Computed values

Formula; Case; Functional; Remark; Molecular adsorption energy (negative if bound) [eV]
bare Ru(0001) surface; "(ethylcyclopentadienyl)(pyrrolyl)ruthenium adsorbed on a full inhibitor layer of aniline (bound by aniline → C6H6N* + ½ H2; 1.9 per nm²), 1.57 nm² surface unit cell"; r2SCAN+rVV10; "not checked against measurements; the inhibitors move aside, over an unknown barrier"; -1.78
bare Mo(110) surface; "Mo(CO)6 adsorbed on a full inhibitor layer of trimethylamine (bound by NMe3 → C3H8N* + ½ H2; 3.3 per nm²), 1.54 nm² surface unit cell"; optB88-vdW//r2SCAN+rVV10; "not checked against measurements; it binds more strongly between the inhibitors"; -0.67
amorphous Al2O3 with 7.2 OH/nm²; "HfCl4 adsorbed on a full inhibitor layer of aniline (bound by aniline + OH* → C6H6N* + H2O; 4.5 per nm²), less one molecule per cell,, 1.11 nm² surface unit cell"; optB88-vdW//r2SCAN+rVV10; "not checked against measurements; one patch of a glass that a learned potential made; the slab has a lower form"; -1.36
amorphous Si3N4 with 4.3 NH2 and 4.3 NH per nm²; "tricarbonyl(trimethylenemethane)ruthenium adsorbed on a full inhibitor layer of 2,2,6,6-tetramethyl-3,5-heptanedione (enol) (bound by Hthd + NH2* → C11H19O2* + NH3; 1.7 per nm²), less one molecule per cell,, 1.16 nm² cell"; r2SCAN+rVV10; "not checked against measurements; one patch of a glass that a learned potential made; the reference layer relaxed to a lower form; the slab has a lower form"; -0.77
bare TiN(100); "tricarbonyl(trimethylenemethane)ruthenium adsorbed on a full inhibitor layer of aniline (bound by aniline → C6H6N* + ½ H2; 4.5 per nm²), 1.78 nm² cell"; optB88-vdW//r2SCAN+rVV10; "not checked against measurements; its electronic state is in doubt"; -0.53
amorphous Ta2O5 with 4.7 OH/nm²; (dimethylamino)trimethylsilane adsorbed, 1.27 nm² surface unit cell; rev-vdW-DF2//r2SCAN+rVV10; "not checked against measurements; one patch of a glass that a learned potential made; the slab has a lower form"; -1.08
amorphous TiO2 with 4.1 OH/nm²; butylphosphonic acid adsorbed, 1.46 nm² surface unit cell; rev-vdW-DF2//r2SCAN+rVV10; "not checked against measurements; one patch of a glass that a learned potential made"; -1.96
amorphous HfO2 with 6.7 OH per nm²; "HfCl4 adsorbed on a full inhibitor layer of pyrrole (bound by pyrrole + OH* → C4H4N* + H2O; 3.3 per nm²), 1.19 nm² cell"; optB88-vdW//r2SCAN+rVV10; "not checked against measurements; one patch of a glass that a learned potential made"; -1.02
amorphous SiO2 with 4.1 OH/nm²; aniline adsorbed, 1.45 nm² surface unit cell; r2SCAN+rVV10; "not checked against measurements; one patch of a glass that a learned potential made; the slab has a lower form"; -1.13
model Ru native oxide: disordered RuO2 overlayer on Ru(0001), 3.8 OH per nm²; "tetrakis(dimethylamido)hafnium adsorbed on a full inhibitor layer of acetic acid (bound by AcOH + OH* → C2H3O2* + H2O; 3.8 per nm²), less one molecule per cell,, 1.57 nm² surface unit cell"; rev-vdW-DF2//r2SCAN+rVV10; "not checked against measurements; a better pose may have been missed; its electronic state is in doubt; one patch of a glass that a learned potential made; the reference layer relaxed to a lower form"; -0.89
bare Cu(111) surface; "Hf(NO3)4 adsorbed on a full inhibitor layer of acetylacetone (enol) (bound by Hacac → C5H7O2* + ½ H2; 2.7 per nm²), less one molecule per cell,, 1.48 nm² surface unit cell"; optB88-vdW//r2SCAN+rVV10; not checked against measurements; -1.82
bare W(110) surface; "tetrakis(dimethylamido)hafnium adsorbed on a full inhibitor layer of C6H6 (bound by C6H6 → C6H5* + ½ H2; 2.7 per nm²), 1.48 nm² surface unit cell"; optB88-vdW//r2SCAN+rVV10; not checked against measurements; -1.08